Simulation summary

Pt3TeS5 (space group #8) / rVV10 / average volume per atom 20.7 Å^3/atom
Li3Ti3Ir3SnSi2 (space group #44), +1.5% biaxial strain parallel to (100) / HSE06 / longest Si bond length in the first coordination shell 2.652 Å / strain along the (100) plane normal -0.905 %
MgCd2Zn2O5 (space group #160), +2% (10-10) biaxial strain, out-of-plane dimension fixed / PBEsol / E_strained − E_unstrained 8.929 meV atom⁻¹ / mean biaxial stress (tension positive) 5.135 GPa
NaLi3Be2Te2S2 (space group #8) / r2SCAN / highest phonon frequency at q = 0 for the cell used in the calculation 581.7 cm^-1